Calculated properties

We ran HISS on a C dangling bond (backed by three C, a C on a Si site of the top layer) near the interface of SiO2 on the polar faces of 4H-SiC (model 4) (0.9 Å into the 4H-SiC from interface 1, the Si face, (0001), of 4H-SiC against SiO2, total charge -1, reaction: C-H → bare C + H in a nearby bond) (remark: one path at one site in one model; the bonds that change differ from those named; the same calculation in HSE06 missed its lab check) and found that its energy of the transition state relative to the neutral passivated site alone and an electron at the conduction edge of 4H-SiC is 5.17 eV.